Computed values

[r2SCAN+rVV10] hydrogenated amorphous silicon, with 10% H (modelled as H12Si108), reaction Si-H + CH3OH → Si-OCH3 + H2 of one molecule with one Si-H bond, at one 1.49 Å bond picked for a low product, with the attacked Si bonded to 1 H and 3 Si, and the leaving H to 1 Si, before the molecule comes (remark: a learned potential made the glass): Bader charge on the attacked Si atom = 0.75 e, net atomic charge of the leaving H from Bader analysis = -0.62 e
[r2SCAN+rVV10] amorphous SiC:H dielectric whose H atomic fraction is 42% (represented by Si40C44H60), reaction Si-H + CH3OH → Si-OCH3 + H2 of one molecule with one Si-H bond, at one 1.5 Å bond picked for a low transition state and for a low product, with the attacked Si bonded to 1 H and 3 C, and the leaving H to 1 Si, with the molecule beside it, before it reacts (remark: the glass is a bond-switching model): Bader charge on the attacked Si atom = 2.71 e, net atomic charge of the leaving H from Bader analysis = -0.67 e, Bader charge on the O atom of the molecule = -1.17 e, net atomic charge of the transferred H from Bader analysis = 0.59 e